First-principles data

| Formula | Theory | Result |
|---|---|---|
| Ga_Si defect coordinated to 1 Ti and 3 Si at site 3 in plane 1 of Si/a-Ti₀.₃₃Si₀.₆₇ junction sample 4 | HSE06+SOC | segregation energy from the bulk -1.20 eV; shift of the electron barrier 0.140 eV |
| Ge hopping along Si²⁺-O-Si³⁺ at a Si(110)/SiO2 interface, model D (across 12: Si-O-Si 134°) | HSE06 | formation energy relative to the atom in crystalline Si 3.71 eV; energy change in the hop 0.236 eV; migration barrier 0.765 eV |
| Ga substituting for Si in atomic plane 3 of the interface between amorphous Ti₀.₅₀(Si,Ge)0.50 and Si₀.₅Ge₀.₅ (site 1, coordinated by 3 Ge and 1 Si, sample 4) | HSE06+SOC | segregation energy from the bulk -0.853 eV; shift of the electron barrier 0.318 eV |
| Ru(101̄2) GB with S_Ru at the expanded site | r²SCAN (CP2K, on a learned potential's structure) | specific resistance 0.6978 fΩ m² |
| P hopping along Si²⁺-O-Si²⁺ at a thick Si(001)/SiO2 interface, model D (across 19: Si-O-Si 147°) at +0.5% strain | HSE06 (CP2K, on a learned potential's structure, mesh: 2) | formation energy relative to the atom in crystalline Si 2.54 eV; energy change in the hop 0.177 eV |
| Ru GB (112̄2) with interstitial impurities (C at site 2, O at site 3) | PET-MAD (a learned potential) | segregation energy per defect -0.623 eV; boundary energy -0.306 J/m²; excess volume 0.652 Å |
| selenium interstitial at site 1 (1 Ti, 4 Ge and 1 Si neighbours) in an amorphous Ti₀.₆₂(Si,Ge)0.38 contact layer on Si₀.₅Ge₀.₅ (sample 1) | r²SCAN (VASP, relaxed) | segregation energy from the bulk -2.41 eV; shift of the electron barrier -0.0447 eV; volume added by the dopant 6.24 Å³ |
| C hopping along O-Si⁴⁺-O at a Si(110)/SiO2 interface, model A (around 8: Si-O-Si 129° and 153°) at +4.6% strain | r²SCAN (VASP, relaxed, test path: True) | energy change in the hop -0.544 eV; migration barrier 2.02 eV |
| O adsorbed on monolayer W on Pt(111) under +2% strain | PET-MAD (a learned potential) | O adsorption energy at 1/4 ML -5.46 eV; O adsorption energy from 1/4 to 1/2 ML -5.62 eV; O adsorption energy from 1/2 to 1 ML -4.91 eV; upright O vibration at 1/4 ML 510 cm⁻¹ |
| a Σ9(221) grain boundary in Rh with S in hole 1 and S in hole 2 | PET-MAD (a learned potential) | segregation energy per defect -1.41 eV; excess volume 0.974 Å |
| In-on-Si defect in atomic layer 3 (site 1, next to 4 Si atoms) of the Si/amorphous Ti₀.₃₃Si₀.₆₇ junction, sample 3 | a tunnelling model on r²SCAN (VASP, relaxed) | log10 of the contact resistivity in Ω cm² -9.34 |
| O adsorbed on monolayer Ru on Re(0001) under +1.5% strain | r²SCAN (VASP, four layers) | O adsorption energy at 1/4 ML -3.20 eV; change in work function at 1/4 ML 0.50 eV; upright O vibration at 1/4 ML 473 cm⁻¹ |
| Cu Σ17(530) boundary (O in interstitial void no. 1) | r²SCAN | segregation energy per defect -1.20 eV; boundary energy 0.426 J/m²; excess volume 0.442 Å; specific resistance 0.4657 fΩ m² |
| Ru(112̄3) GB with O_i at site 1 | LDA (Quantum ESPRESSO, on a learned potential's structure) | segregation energy per defect -2.03 eV; boundary energy 0.916 J/m² |
| the insertion of BCl into H3C-SiF3 | CCSD(T) at the basis limit | insertion barrier 98.53 kJ/mol; reaction energy -218.11 kJ/mol; singlet-triplet gap of the attacker 247.59 kJ/mol |
| a-SiO₂ model B, S migration path Si(4+)-O-Al (Si(4+) replaced by Al, across #1, Si-O-Si 114 deg, strain -2.1%, charge -1) | HSE06 (VASP, on relaxed structures) | energy change in the hop -0.309 eV; migration barrier 0.741 eV |
| O/Pt(111) system at an applied strain of +5% | HSE06 (our DFT code, free layers: 2, k points: 12, layers: 4) | O adsorption energy at 1/4 ML -1.32 eV; O adsorption energy from 1/4 to 1/2 ML -1.00 eV; O adsorption energy from 1/2 to 1 ML 0.0978 eV; change in work function at 1/4 ML 0.34 eV |
| O adsorbed on monolayer Al on Mg(0001) under -1.5% strain | r²SCAN (our DFT code, free layers: 2, k points: 12, layers: 4) | O adsorption energy at 1/4 ML -4.39 eV; O adsorption energy from 1/4 to 1/2 ML -4.67 eV |
| oxygen on a monolayer of Mo on W(110), after 30 L of O2 at 400 K | kinetic Monte Carlo on r²SCAN (our DFT code) | oxygen coverage 0.46 ML |
| silicon atom hopping along the O-Si⁴⁺-O linkage in model A of the amorphous SiO₂ network (around site 80, Si-O-Si bond angles of 138° and 171°) | HSE06 | formation energy relative to the atom in crystalline Si 3.78 eV; energy change in the hop 0.281 eV; migration barrier 0.596 eV |
| O/Rh(111) after exposure to 5 L of O₂ at 300 K | BEEF-vdW (VASP) | adsorption energy of the last O atoms -1.69 eV; mean O adsorption energy -1.74 eV |
| oxygen on a monolayer of Os on Ir on Os(0001) | PET-MAD (a learned potential) | O adsorption energy at 1/4 ML -3.80 eV; O adsorption energy from 1/4 to 1/2 ML -3.14 eV; O adsorption energy from 1/2 to 1 ML -2.64 eV; upright O vibration at 1/4 ML 502 cm⁻¹ |
| Cu Σ3(112) grain boundary (structure 2) with S at interstitial site 1 | r²SCAN (our DFT code, relaxing) | segregation energy per defect -1.10 eV; boundary energy 0.486 J/m²; excess volume 0.572 Å; specific resistance 0.5275 fΩ m² |
| oxygen on Ir(111), after 1 L of O2 at 400 K | kinetic Monte Carlo on PET-MAD (a learned potential) | oxygen coverage 0.27 ML |